Computed values

With r²SCAN, we obtain for an In atom (bonded to 6 O; 3.91 Å from the defect) at interstitial H (charge -1; as H on metal; nearest metals In at 1.8 Å, In at 1.9 Å, Ga at 2.8 Å, In at 3.1 Å and In at 3.4 Å) in amorphous In-Ga mixed oxide with a molar In-to-Ga ratio of 3:1 (remark: not checked against measurements; a learned potential made the glass; usually not the lowest form at this charge; without the cell's charged background, about 0.2 eV higher per unit of positive charge; with the core hole its sign may differ) an initial-state chemical shift of the In 1s binding energy from its mean in the defect-free film of -0.03 eV and an initial-state In 1s core-level binding energy shift relative to the same atom in the defect-free structure of -0.05 eV.
Calculations on interstitial O near the interface of amorphous La2O3 on amorphous SiO2 (5.3 Å into the amorphous La2O3 from interface 1, bonded to 3 La + 1 O at charge +2, bonded to 4 La at charge -2) with TASK (remark: one site in one model; includes a wider rearrangement of the stack; the defect moves or rebonds away from this site; the same calculation in HSE06 missed its lab check) yield a U_eff = E(q+1) + E(q−1) − 2E(q) at q = -1 of -0.77 eV.
Calculations on the fluorite-type CoSi₂(111)/Cl (8.2 nm⁻²)/CoSi₂(111) junction with both leads Si-terminated (bottom-to-top order, close-packed directions parallel, both leads aligned) with r²SCAN (remark: this method missed its lab check; an idealized interface; a lead's crystal is distorted beside the interface; a small or negative work is unsure; a lower structure may exist) yield a W_sep at the weakest cut of 0.11 J/m².
With DD-PBE0 on HSE06 geometries, we obtain for Sc on Mg's site next to Sc on Mg's site in MgO in Fm-3m (charge +1, spin 1/2, about D2h symmetry, nucleus: O with 5 Mg at 2.09 to 2.13 Å and 1 Sc at 2.17 Å, 2.17 Å from the atom with the most spin, mean of 4 alike) an isotropic part of the ¹⁷O hyperfine tensor of 0.36 MHz, a uniaxial hyperfine constant b of the oxygen-17 nucleus (A∥ = a + 2b) of -1.84 MHz, a ¹⁷O C_Q of -0.35 MHz and a local spin population from Voronoi analysis of 0.016 electrons.
Calculations on the substitutional-interstitial Mg-C pair (Mg on the Ru site) in hexagonal ruthenium in P6₃/mmc (supercell of 96 sites, pair distance 4.51 Å, 1 shared host neighbour, C with 6 neighbouring Ru) with r²SCAN yield a relaxation volume change ΔV_rel on pairing of -0.3 Å^3, a maximum displacement d_max of the host atoms of 0.12 Å, a net Bader charge of magnesium of 1.53 e, a shortest magnesium-ruthenium distance of 2.62 Å, an off-centre shift of magnesium relative to its lattice site of 0.06 Å and a net Bader charge of carbon of -0.82 e.
With ωB97M-V//ωB97X-D3(BJ), we obtain for the gas-phase dissociation MgCp(NEt2)⁺ → MgCp⁺ + NEt2 (remark: not checked against measurements) a fragmentation energy at 0 K of 2.78 eV.
Calculations on the surface reaction O₃_ads → O₂_ads + O_ads on single-crystal Ir(100) with harmonic transition-state theory on r2SCAN+rVV10//rev-vdW-DF2 (remark: the same calculation in rev-vdW-DF2 missed its lab check on barriers; it probably has a faster way to split; no saddle, as the path falls straight to the products; a reactant or product has no intact minimum) yield a log10 of the site-normalized backward rate constant in s⁻¹ at unit coverages, 300 °C of -8.2.
Calculations on an added Pt atom in cubic hafnium carbide in Fm-3m (having replaced one C by kick-out, that C pushed off its site) with r²SCAN yield a net Bader charge of platinum of -1.26 e, a Pt site moment, m(Pt) of 0 μB, a relaxation volume of 23.7 Å^3, a shortest platinum-carbon distance of 2.15 Å and a shortest platinum-hafnium distance of 2.54 Å.
With PBEsol on r2SCAN+rVV10 geometries, we obtain for an unsupported ultrathin film of alpha-phase Al₂O₃ (corundum, R-3c) consisting of 7 cation layers parallel to (0001) (indices on the 4.8×4.8×13.0 Å cell, (2×2) cell, no passivation, 2 Mg_Al and 1 V_O per 78 Å² supercell, dopants at mid-slab) (remark: not checked against measurements) a solution energy (taking up rock-salt MgO and giving off corundum) of 1.547 eV per Mg and an abs. change in face-to-face E_vac offset (doped vs. undoped) of 0.00 eV.
Calculations on the transition state for the protolysis reaction RhCl₃ + CH₃C(O)OH → Rh(CH₃C(O)O)Cl₂ + HCl in the gas phase (singlet pathway) with ωB97X-D3(BJ) yield a breaking rhodium–chlorine bond distance of 2.45 Å, a breaking-bond Rh-Cl MBO of 0.50, a breaking hydrogen–oxygen bond distance of 1.42 Å, a breaking-bond H-O MBO of 0.22, an incipient Rh–O bond distance of 1.94 Å and a Mayer bond index for the forming Rh-O bond of 0.85.
Calculations on O-site C with added H close to the a-HfO₂/a-InGaZnO₄ interface (at a depth of 6.1 Å in amorphous InGaZnO₄ from interface 1) with r²SCAN (remark: one site in one model; includes a wider rearrangement of the stack; an unsure charge correction; the passivant doesn't stay bonded at the defect; its depth differs with its charge; not checked against measurements) yield a reaction energy for defect passivation using H₂ molecules as source or sink of atoms, Fermi level at the middle of the amorphous InGaZnO₄ band gap (exothermic negative) of -1.52 eV.
With HISS, we obtain for N_O point defect close to the interface of amorphous Al₂O₃ on amorphous InGaZn₄O₇ (3-coordinated site (all Al) in amorphous Al₂O₃, 5.2 Å away from interface 1) (remark: one site in one model; the same calculation in HSE06 missed its lab check) a defect level (+1/-1) above E_V of a-InGaZn₄O₇ of 2.64 eV.
With r2SCAN+rVV10, we obtain for the band of the C-C stretch of CH3 bonded to C (mixed with the antisymmetric N-C stretch of CH2 bonded to C and N; rock of CH3 bonded to C; one mode per cell) at the reacting site after the step O-SiMe3* + SiH2(NEt2)2 → O-SiH2(NEt2)* + SiMe3(NEt2) (earlier: SiMe3(NMe2) binds at O-H and loses NMe2 as HNMe2) on low-cristobalite SiO₂(101) (single-silanol coverage: 4.9 nm⁻²) (cell covering 1.6 square nanometres) (remark: the product may have lower forms) a ⟨d⟩ of the stretching bonds of 1.522 Å, a Cartesian force constant of the bonded pair projected onto the bond axis of 18.3 eV/Å² and a relative contribution of the named vibration to the band of 34 %.
With DD-r2SCAN, we obtain for a Co_Ti center in tetragonal strontium titanate in I4/mcm (spin-polarized, total moment 2 μB at charge state +1 and 1 μB at charge state 0) (remark: the same atoms are lower as another defect; the spin is unsure; depends on the cell's size; may include a distortion of the host itself; such barriers missed their lab check, and real ones can be far lower) a classical electron trapping barrier from configuration-coordinate potential energy curves, defect charge +1 before capture of 1.68 eV, an electron capture barrier from Marcus theory (initial charge state +1) of 1.55 eV, a classical thermal barrier for hole capture from the 1D configuration-coordinate model, starting charge state 0 of 0.02 eV and a hole capture barrier from Marcus theory (initial charge state 0) of 0.02 eV.
Calculations on dissociation of adsorbed Si₂H₆ into SiH₃SiH₂* and H* on Ni-terminated δ-Ni₂Si(100) (lattice parameters b < a < c) bearing 13.4 Si atoms per nm² (1.05 nm² of surface per periodic cell) with r2SCAN+rVV10//rev-vdW-DF2 (remark: the same calculation in rev-vdW-DF2 missed its lab check on clean surfaces' barriers; the surface itself rearranges; it binds differently on the clean surface) yield a TS energy shift, covered minus clean surface, gas-referenced of 3.31 eV.
Calculations on Sc on Hf's site next to interstitial H in HfO2 in Pca21 (charge -1, spin 1/2, about C1 symmetry, nucleus: Hf with 7 O at 2.05 to 2.30 Å and 1 H at 2.32 Å, 2.32 Å from the atom with the most spin) with HSE06 (remark: hardly checked against measurements for such a metal; this charge is never the stable one; the electron may be partly the host's own; the orbital term is left out, and may be large; the isotropic part lacks core polarization) yield a smallest-magnitude principal value of the ¹⁷⁷Hf hyperfine tensor of -3.99 MHz, a ¹⁷⁷Hf HFC principal value A_ii (second largest in magnitude) of -12.2 MHz and a principal component of A(¹⁷⁷Hf) with the largest absolute value of -13.7 MHz.